Calculated properties

At the r²SCAN level, monoclinic lanthanum yttriate (LaYO3) in #5 shows an O 2p orbital occupancy per atom of 4.8 and an occupied O 2p band centre relative to the VBM of -1.34 eV.
According to r2SCAN+rVV10, monoclinic HoCsGeSe3 in #11 has a hole effective mass along the b axis of 0.45 m_0, a [101] hole mass of 0.99 m_0 and an effective mass of holes in a direction inclined at 13° to [10−1] of 22 m_0.
According to r2SCAN+rVV10, monoclinic InSbBr6 in #5 has a formation enthalpy of -0.82 eV atom⁻¹.
According to r2SCAN shifted to the HSE06 gap, rhombohedral hexaboron monoxide (B6O) in #166 has a direct optical absorption onset E_onset at 1 μm⁻¹ of 4.83 eV, a calculated absorption onset relative to the band gap of 2.03 eV, a direct optical absorption onset E_onset at 10 μm⁻¹ of 5.39 eV, a direct contribution to the absorption coefficient at 589 nm of 0.00 per μm and a theoretical maximum power conversion efficiency of a 0.5 μm thick solar cell from direct absorption of 0.1 %.